First-principles data

KAlW2O8 (P-3m1) | r2SCAN | maximum zone-center phonon frequency without the nonanalytic correction 1048 cm⁻¹ | dominant Raman peak position (120–400 cm⁻¹ window) 384 cm⁻¹ | Raman scattering efficiency of the strongest peak in the 120–400 cm⁻¹ range 108.5 10⁻⁹ per cm and steradian | combined scattering efficiency of all Raman peaks from 120 to 400 cm⁻¹ (longitudinal optical phonons omitted) 170.5 10⁻⁹ per cm and steradian | integrated intensity of the strongest Raman peak between 120 and 400 cm⁻¹ relative to the whole spectrum 30 %
MgGa2I8 (C2/m) | r²SCAN+rVV10 | maximum zone-center phonon frequency without the nonanalytic correction 250 cm⁻¹ | ν (strongest Raman line) 143 cm⁻¹ | Raman efficiency of the most intense line above 50 cm⁻¹ 1403.3 10⁻⁹ per cm and steradian | total Raman dS/dΩ (non-LO modes with ω > 50 cm⁻¹) 2846.2 10⁻⁹ per cm and steradian | area fraction of the most intense Raman band among all bands above 50 cm⁻¹ (excluding longitudinal modes) 49 %
BaPtS6 (R-3) | r2SCAN | maximum zone-center phonon frequency without the nonanalytic correction 494 cm⁻¹ | ν (strongest Raman line) 329 cm⁻¹ | Raman efficiency of the most intense line above 50 cm⁻¹ 29687.8 10⁻⁹ per cm and steradian | total Raman dS/dΩ (non-LO modes with ω > 50 cm⁻¹) 93873.4 10⁻⁹ per cm and steradian | area fraction of the most intense Raman band among all bands above 50 cm⁻¹ (excluding longitudinal modes) 32 %
silver tetrachloroaurate (C2/c) | r²SCAN+rVV10 | maximum zone-center phonon frequency without the nonanalytic correction 349 cm⁻¹ | ν (strongest Raman line) 327 cm⁻¹ | Raman efficiency of the most intense line above 50 cm⁻¹ 14939.2 10⁻⁹ per cm and steradian | total Raman dS/dΩ (non-LO modes with ω > 50 cm⁻¹) 26950.6 10⁻⁹ per cm and steradian | area fraction of the most intense Raman band among all bands above 50 cm⁻¹ (excluding longitudinal modes) 55 %